Computed values

At the r2SCAN+SOC level, a V_{N}× center (site 4 of 4) in triclinic niobium tungsten aluminum nitride (NbW₃Al₂N₆) (P1) (36-atom cell, from the pure elements) (remark: doubtful: it includes the strain energy of another functional's geometry) shows a formation energy of 2.00 eV.
At the B3PW91 level, a Cd_{Zn} center (site 6 of 6) in trigonal zinc oxide (ZnO) (P3m1) (1 in 18) shows a computed widest gap near the Fermi level of 2.524 eV and a computed gap between filled and empty levels of 2.524 eV. In experiments on undoped ZnO (hexagonal), the band gap is 3.2 eV (300 K, direct).
At the BEEF-vdW level, a neutral Ni vacancy in CaNi2Ga2 (I4/mmm) (25-atom cell) shows a density of states within about 0.4 eV of the Fermi level of 0.588 states/eV per atom.
According to DFT-r2SCAN, a V_{Ga}× center (site 1 of 2) in orthorhombic AlGa₃P₂Sb₂ (Amm2) (32-atom cell) has a mean outward shift of the defect site's first shell of neighbours of -0.241 Å and a largest shift of a host atom of 0.504 Å.